V2FePt3 (Cmmm, No. 65) / r2SCAN / elastic constant C44 144 GPa / elastic constant C55 132 GPa / elastic constant C66 194 GPa
Sc2Pd2Au (P4/mbm) / r2SCAN (remark: elastically unstable) / elastic constant C11 141 GPa / elastic constant C12 145 GPa / elastic constant C13 92.0 GPa / elastic constant C33 149 GPa / elastic constant C44 42.2 GPa / elastic constant C66 40.2 GPa
Ca2Cu3ZnSi4 (P-4m2, No. 115) / r2SCAN / elastic constant C11 157 GPa / elastic constant C12 37.6 GPa / elastic constant C13 77.9 GPa / elastic constant C33 151 GPa / elastic constant C44 54.7 GPa / elastic constant C66 51.9 GPa
Sr(OH)Cl·4H2O (P-1, No. 2) / r²SCAN+rVV10 / elastic constant C11 69.5 GPa / elastic constant C12 23.8 GPa / elastic constant C13 30.6 GPa / elastic constant C22 46.8 GPa / elastic constant C23 20.0 GPa / elastic constant C33 67.2 GPa